Simulation summary

Zr3InN (space group Cmcm), (130) surface / BEEF-vdW, on RPBE's structures / adsorption energy ΔE_N calculated with the BEEF-vdW functional: -2.59 eV
tetragonal Zr3Ge2 (211) (space group P4/mbm) / BEEF-vdW, on RPBE's structures / adsorption energy ΔE_N calculated with the BEEF-vdW functional: -2.52 eV
A15 trichromium silicide (100) / BEEF-vdW, on RPBE's structures / adsorption energy ΔE_N calculated with the BEEF-vdW functional: -1.47 eV
orthorhombic Co2CaSi3 (100) (space group Cmcm) / BEEF-vdW, on RPBE's structures / adsorption energy ΔE_N calculated with the BEEF-vdW functional: -1.61 eV
VW (space group Cmmm), (010) surface, slab: large / BEEF-vdW, on RPBE's structures / adsorption energy ΔE_N calculated with the BEEF-vdW functional: -2.29 eV / adsorption energy ΔE_O calculated with the BEEF-vdW functional: -2.25 eV / BEEF-vdW adsorption energy difference (N minus O): -0.04 eV